compound & space group & method & computed band gap [eV] & experiment \\
\hline
Ba3CdHf4O12 & Amm2 & hybrid DFT (HSE06) & 4.56 & - \\
B1 Ni1 & P6$_{3}$/mmc & DFT (r2SCAN) & 0.00 & B1 Ni1 (Cmcm): band gap = 0 eV (metallic, no gap) \\
Eu1 Ge1 & P4/mmm & DFT-PBE & 0.00 & - \\
Br2 O3 Si1 Sr2 & I4/m & DD-r²SCANH with spin-orbit coupling & 7.29 & - \\